Simulation summary

MoSiTi2 (P42/mmc); DFT-r2SCAN; electronic DOS in a window of about ±0.2 eV centered on the Fermi energy: 1.246 states/eV per atom
B2Co3Sc (P6/mmm); MACE-MPA-0 (machine-learned potential) (remark: without LO-TO splitting); highest optical phonon frequency at Γ: 700 1/cm
Y2Ga2AlSb5 (R3m); DFT-HSE06; calculated band-gap energy: 0.90 eV
CaMgSe2 (R3m); DFT-r2SCAN; enthalpy of formation: -1.79 eV atom⁻¹
OPYZn (P4/nmm); DFT-HSE06; calculated band-gap energy: 2.04 eV
LaCuAl6 (P4/mmm); DFT-r2SCAN; elastic modulus C33: 158.8 GPa; elastic modulus C44: 59.28 GPa; Poisson's ratio (Voigt–Reuss–Hill average): 0.256; longitudinal wave speed cL in a polycrystal: 6.096 km/s; speed of sound (shear waves, polycrystal): 3.491 km/s; ΘD (elastic): 431.5 K
CoFe4 (C2/m); PET-OMat-S (machine-learned potential); mean atomic volume: 10.3 Å³ per atom
CoGa2Nb (P4/mmm), on the lattice of VCoGa2; r²SCAN+rVV10; electronic DOS in a window of about ±0.2 eV centered on the Fermi energy: 0.371 states/eV per atom; avg. Fermi velocity vF: 5.141 10⁵ m/s; spin polarization P close to the Fermi level: 15.10 %; largest single-site spin moment (m_max): 0.604 Bohr magnetons
MoIr (Cmmm); optB86b-vdW; electronic DOS in a window of about ±0.2 eV centered on the Fermi energy: 0.831 states/eV per atom; avg. Fermi velocity vF: 4.014 10⁵ m/s
Co2Ir3Ti3 (P-62m); DFT-PBEsol; calculated band-gap energy: 0.00 eV
N2VZr (P-6); DFT-r2SCAN; volumetric mass density: 6.345 g/cm3; mean distance to the closest neighbouring atom: 2.040 Å; unit-cell edge length a: 5.180 Å; unit cell dimension c: 5.751 Å; V-site bond distance averaged over the first neighbor shell: 2.054 Å
F4H2Hg (C2/m); HSE06+D3 (remark: doubtful: two programs disagree under rVV10; without LO-TO splitting); highest optical phonon frequency at Γ: 2656 1/cm
LaRu2Si2N (I4/mmm); DFT-HSE06; mean atomic volume: 15.8 Å³ per atom
O2TiZr (P321); DFT (LDA) (remark: doubtful: it includes the strain energy of another functional's geometry); enthalpy of formation: -3.06 eV atom⁻¹
SrAg2S2 (P-3m1); DFT-r2SCAN; lowest q = 0 optical phonon frequency ν_opt (minus sign if imaginary): 64.43 1/cm
BO3PSr3 (P63/mmc); PBEsol+D3(BJ); calculated band-gap energy: 1.98 eV